The shifted (110) antiphase boundary in ZnS (zinc sulfide) (space group F-43m, #216) (after in-plane rigid-body translation from the ideal structure, repeat period 31 Å) was studied in HSE06 on r²SCAN geometries (remark: not checked against measurements), where its calculated band gap without the fault equals 3.376 eV.
The inversion domain boundary of the type IDB* on (11-20) in InP (space group P63mc) (repeated every 30 Å) was studied in r2SCAN (remark: not checked against measurements), where its calculated band gap without the fault equals 1.100 eV.
Within TASK on r²SCAN geometries, the anti-phase boundary on the (110) plane in InAs (indium arsenide) (space group F-43m, #216) (30 Å between successive planar defects, 2% biaxial in-plane compression, following lateral sliding out of the ideal configuration) (remark: not checked against measurements) is found to have a calculated band gap without the fault of 0.717 eV.
Within TASK on r²SCAN geometries, the T2-type planar fault (I3) lying on (0001) in Ge (space group P6_3/mmc, #194) (periodic images 53 Å apart) (remark: not checked against measurements) is found to have a calculated band gap without the fault of 0.494 eV.
The twinned slab bounded by two (111) twin boundaries three interplanar spacings apart in BeSe (beryllium selenide) (space group F-43m, #216) (both interfaces combined, period 54 Å) was studied in r2SCAN (remark: not checked against measurements), where its calculated band gap without the fault equals 3.126 eV.
Within TASK on r²SCAN geometries, the coherent (111) twin boundary in CdTe (cadmium telluride) (space group F-43m, #216) (rotational twin, in-plane biaxial tension, ε = +2%, periodic array with 34 Å spacing) (remark: not checked against measurements) is found to have a calculated band gap without the fault of 1.793 eV.
The inversion boundary (IDB* model) with (10-10) boundary plane in BeO (beryllium oxide) (space group P6_3mc, #186) (3% tensile strain normal to the plane, including the work done against the constant normal stress, periodic repeat of 31 Å) was studied in r2SCAN (remark: not checked against measurements), where its calculated band gap without the fault equals 8.180 eV.
Within TASK on r²SCAN geometries, the intrinsic I_1 fault on the (0001) plane in GaN (gallium nitride) (space group P6_3mc, #186) (3% out-of-plane compression, with work against the resulting constant stress counted in the energy, periodic array with 48 Å spacing) (remark: not checked against measurements) is found to have a calculated band gap without the fault of 3.276 eV.